Calculated properties

compound, case, theory, remark, result
gaseous CrBr, name: chromium monobromide, G0W0@ωB97X-D3(BJ)//ωB97X-D3(BJ), not checked against measurements, "vertical ionization energy from occupied level 1 (counted from the HOMO, degenerate levels as one) 8.2 eV; vertical ionization energy from occupied level 2 (counted from the HOMO, degenerate levels as one) 8.5 eV; vertical ionization energy from occupied level 3 (counted from the HOMO, degenerate levels as one) 9.1 eV; vertical ionization energy from occupied level 4 (counted from the HOMO, degenerate levels as one) 9.6 eV; vertical ionization energy from occupied level 5 (counted from the HOMO, degenerate levels as one) 10.2 eV; vertical ionization energy from occupied level 6 (counted from the HOMO, degenerate levels as one) 10.5 eV"
"hydroxylated monoclinic HfO2(-111) surface (2.3 terminal OH/nm², 2.3 bridging OH/nm²)", "surface O atom (bonded to 3 Hf, and to W of the adsorbate; 1.4 Å below the adsorbate-free surface's top heavy atom) beside the adsorbed product of the step O-W(NtBu)2(NMe2)* + H2O → O-W(NtBu)2(OH)* + HNMe2 (earlier: W(NtBu)2(NMe2)2 binds at O-H and loses NMe2 as HNMe2), coverage 0.76 per nm²", PBEsol ΔSCF on r²SCAN+rVV10 geometries, "its lab check passed, but had no case like this; the product may have lower forms", "O 1s BE (vs. E_vac of the adsorbate-free surface, one-point calibration to experiment) 535.46 eV; XPS chemical shift of O 1s from the substrate component 0.11 eV"